Simulation summary

Calculations on Mo(PF3)6* dissociation into Mo(PF3)5* and PF3* on Mo(110) with 6.8 preadsorbed NH per nm² (supercell area of 1.75 nm²) with harmonic transition-state theory on RPBE//rev-vdW-DF2 (remark: only an estimate, as no saddle converged; may be too fast, as any rise to the separated fragments isn't counted) yield a log10 of the reaction probability per collision from the gas (300 °C, if the layer doesn't block it) of -23.5.

With harmonic transition-state theory on optB88-vdW//rev-vdW-DF2, we obtain for the reaction Ru(cymene)(tmm)* → Ru(cymene)* + tmm* on Ru(0001) precovered with 5.0 H per nm² (1.59 nm² cell, cymene: p-cymene, tmm: trimethylenemethane) (remark: the same calculation in rev-vdW-DF2 missed its lab check on clean surfaces' barriers; the search may have missed a lower arrangement of the layer; any barrier to entering the layer is left out; DFT didn't follow the whole path; may be too fast, as any rise to the separated fragments isn't counted) a log10 of the reaction probability per collision from the gas (300 °C, if the layer doesn't block it) of 0.0.